Computed values

Compound & Space group & Method & Result \\
\hline
AuInNiSc & F$\bar{4}$3m & r2SCAN meta-GGA & unscreened Drude plasma energy 5.45 eV; lowest plasmon frequency 12.68 eV; quasi-static Q$_{LSPR}$ (−ε$_{1}$/ε$_{2}$) at 633 nm 0.43; solar-weighted absorptance of an optically thick sample 39 %; daylight transmittance of a 10 nm film 39 %; avg. Im ε$_{inter}$ for λ from 800 to 2500 nm 30 \\
Sc6ZnSb2 & P-62m & r2SCAN meta-GGA & unscreened Drude plasma energy 1.67 eV; lowest principal unscreened plasma frequency 1.36 eV; lowest plasmon frequency 14.51 eV; solar-weighted absorptance of an optically thick sample 53 %; daylight transmittance of a 10 nm film 38 %; width of the hyperbolic frequency range 0.00 eV \\
CuPtSc & Cmcm & r2SCAN meta-GGA & unscreened Drude plasma energy 4.80 eV; lowest principal unscreened plasma frequency 3.36 eV; lowest plasmon frequency 13.11 eV; solar-weighted absorptance of an optically thick sample 47 %; daylight transmittance of a 10 nm film 28 %; width of the hyperbolic frequency range 0.10 eV \\
BrLa$_{2}$Tc$_{2}$ & P6$_{3}$/mmc & r²SCAN+rVV10 & unscreened Drude plasma energy 2.03 eV; lowest principal unscreened plasma frequency 0.57 eV; lowest plasmon frequency 10.71 eV; solar-weighted absorptance of an optically thick sample 52 %; daylight transmittance of a 10 nm film 34 %; width of the hyperbolic frequency range 0.00 eV \\
NiRuIr & Imm2 & r2SCAN meta-GGA & unscreened Drude plasma energy 6.02 eV; lowest principal unscreened plasma frequency 5.42 eV; quasi-static Q$_{LSPR}$ (−ε$_{1}$/ε$_{2}$) at 633 nm 0.58; solar-weighted absorptance of an optically thick sample 24 %; daylight transmittance of a 10 nm film 8 %; width of the hyperbolic frequency range 0.00 eV \\
V2H & I41/amd & r2SCAN meta-GGA & unscreened Drude plasma energy 5.19 eV; lowest principal unscreened plasma frequency 4.51 eV; lowest plasmon frequency 8.73 eV; solar-weighted absorptance of an optically thick sample 40 %; daylight transmittance of a 10 nm film 17 %; width of the hyperbolic frequency range 0.00 eV \\
PPtSm & P$\bar{6}$m2 & r2SCAN meta-GGA & unscreened Drude plasma energy 3.87 eV; lowest principal unscreened plasma frequency 3.68 eV; lowest plasmon frequency 15.45 eV; solar-weighted absorptance of an optically thick sample 55 %; daylight transmittance of a 10 nm film 37 %; width of the hyperbolic frequency range 0.00 eV \\
Al$_{7}$LaNi$_{5}$ & Imm2 & r2SCAN meta-GGA & unscreened Drude plasma energy 2.43 eV; lowest principal unscreened plasma frequency 1.86 eV; lowest plasmon frequency 15.69 eV; quasi-static Q$_{LSPR}$ (−ε$_{1}$/ε$_{2}$) at 633 nm 0.00; solar-weighted absorptance of an optically thick sample 41 %; daylight transmittance of a 10 nm film 26 % \\
Bi$_{2}$In$_{7}$Sn$_{3}$ & P2/m & r2SCAN meta-GGA & unscreened Drude plasma energy 6.99 eV; lowest principal unscreened plasma frequency 6.79 eV; lowest plasmon frequency 11.98 eV; quasi-static Q$_{LSPR}$ (−ε$_{1}$/ε$_{2}$) at 633 nm 1.5; solar-weighted absorptance of an optically thick sample 15 %; daylight transmittance of a 10 nm film 14 % \\
Pd$_{3}$SiZn$_{3}$ & R$\bar{3}$m & r2SCAN meta-GGA & unscreened Drude plasma energy 5.79 eV; lowest principal unscreened plasma frequency 5.66 eV; lowest plasmon frequency 13.22 eV; quasi-static Q$_{LSPR}$ (−ε$_{1}$/ε$_{2}$) at 633 nm 1.3; solar-weighted absorptance of an optically thick sample 28 %; daylight transmittance of a 10 nm film 43 % \\
Ag$_{4}$GaIn$_{5}$ & C2/m & r2SCAN meta-GGA & unscreened Drude plasma energy 6.58 eV; lowest principal unscreened plasma frequency 6.23 eV; lowest plasmon frequency 10.32 eV; quasi-static Q$_{LSPR}$ (−ε$_{1}$/ε$_{2}$) at 633 nm 1.7; solar-weighted absorptance of an optically thick sample 16 %; daylight transmittance of a 10 nm film 19 % \\
Hf$_{2}$Pt$_{9}$Zr & P4/mmm & r2SCAN meta-GGA & unscreened Drude plasma energy 2.27 eV; lowest plasmon frequency 13.32 eV; threshold photon energy ħω_ib for interband absorption 0.73 eV; solar-weighted absorptance of an optically thick sample 44 %; daylight transmittance of a 10 nm film 14 %; width of the hyperbolic frequency range 0.00 eV \\
Se$_{2}$TeZr$_{2}$ & C2/c & r2SCAN meta-GGA & unscreened Drude plasma energy 3.27 eV; lowest principal unscreened plasma frequency 2.41 eV; lowest plasmon frequency 18.46 eV; solar-weighted absorptance of an optically thick sample 57 %; daylight transmittance of a 10 nm film 49 %; width of the hyperbolic frequency range 0.00 eV \\
Al$_{6}$Cu$_{5}$Pd & Cmmm & r2SCAN meta-GGA & unscreened Drude plasma energy 5.42 eV; lowest principal unscreened plasma frequency 5.08 eV; lowest plasmon frequency 16.49 eV; quasi-static Q$_{LSPR}$ (−ε$_{1}$/ε$_{2}$) at 633 nm 0.34; solar-weighted absorptance of an optically thick sample 30 %; daylight transmittance of a 10 nm film 13 % \\
PSiSn & Cmcm & r²SCAN+rVV10 & unscreened Drude plasma energy 4.47 eV; lowest principal unscreened plasma frequency 1.38 eV; lowest plasmon frequency 16.09 eV; solar-weighted absorptance of an optically thick sample 45 %; daylight transmittance of a 10 nm film 24 %; width of the hyperbolic frequency range 1.53 eV \\
BaPtSn$_{3}$ & I4mm & r2SCAN meta-GGA & unscreened Drude plasma energy 4.24 eV; lowest principal unscreened plasma frequency 3.73 eV; lowest plasmon frequency 11.93 eV; solar-weighted absorptance of an optically thick sample 42 %; daylight transmittance of a 10 nm film 21 %; width of the hyperbolic frequency range 0.00 eV \\
Mn$_{4}$Nb$_{5}$W & P4/mmm & r2SCAN meta-GGA & unscreened Drude plasma energy 4.87 eV; lowest principal unscreened plasma frequency 4.28 eV; lowest plasmon frequency 21.56 eV; solar-weighted absorptance of an optically thick sample 38 %; daylight transmittance of a 10 nm film 11 %; width of the hyperbolic frequency range 0.00 eV \\
Rh$_3$NdB$_2$ & P6/mmm & r2SCAN meta-GGA & unscreened Drude plasma energy 4.93 eV; lowest principal unscreened plasma frequency 3.19 eV; lowest plasmon frequency 12.69 eV; quasi-static Q$_{LSPR}$ (−ε$_{1}$/ε$_{2}$) at 633 nm 0.21; solar-weighted absorptance of an optically thick sample 41 %; daylight transmittance of a 10 nm film 30 % \\
Ta3Ga2C & P4132 & r2SCAN meta-GGA & unscreened Drude plasma energy 2.09 eV; lowest plasmon frequency 20.12 eV; solar-weighted absorptance of an optically thick sample 44 %; daylight transmittance of a 10 nm film 19 %; avg. Im ε$_{inter}$ for λ from 800 to 2500 nm 36 \\
Ag$_{3}$In$_{2}$Y & C2/m & r2SCAN meta-GGA & unscreened Drude plasma energy 3.98 eV; lowest principal unscreened plasma frequency 3.05 eV; lowest plasmon frequency 10.97 eV; quasi-static Q$_{LSPR}$ (−ε$_{1}$/ε$_{2}$) at 633 nm 0.53; solar-weighted absorptance of an optically thick sample 35 %; daylight transmittance of a 10 nm film 26 % \\
Ge$_{2}$HfZn$_{2}$ & Cmcm & r2SCAN meta-GGA & unscreened Drude plasma energy 3.96 eV; lowest principal unscreened plasma frequency 3.03 eV; lowest plasmon frequency 16.97 eV; solar-weighted absorptance of an optically thick sample 38 %; daylight transmittance of a 10 nm film 13 %; width of the hyperbolic frequency range 0.00 eV \\
LiPb2PdO6 & P21/c & r2SCAN meta-GGA & unscreened Drude plasma energy 2.11 eV; lowest principal unscreened plasma frequency 1.64 eV; lowest plasmon frequency 18.91 eV; solar-weighted absorptance of an optically thick sample 73 %; daylight transmittance of a 10 nm film 58 %; width of the hyperbolic frequency range 0.00 eV \\
Hf4C3 & R-3m & r2SCAN meta-GGA & unscreened Drude plasma energy 3.13 eV; lowest principal unscreened plasma frequency 2.46 eV; lowest plasmon frequency 20.33 eV; solar-weighted absorptance of an optically thick sample 52 %; daylight transmittance of a 10 nm film 30 %; width of the hyperbolic frequency range 0.00 eV \\
Sr2RhAs & Amm2 & r²SCAN+rVV10 & unscreened Drude plasma energy 2.00 eV; lowest principal unscreened plasma frequency 1.02 eV; lowest plasmon frequency 12.06 eV; solar-weighted absorptance of an optically thick sample 57 %; daylight transmittance of a 10 nm film 31 %; width of the hyperbolic frequency range 0.07 eV \\